Simulation summary

formula & space group & system & functional & result \\
\hline
C$_{22}$H$_{12}$S$_2$ & P2$_1$ & at 2 GPa & HSE06+D3(BJ) & calculated smallest direct gap 2.059 eV; hole mass (harmonic mean over directions) 1.877 m_e \\
Sn$_3$MgO$_4$ & P4mm & - & revTPSS & calculated smallest direct gap 1.697 eV \\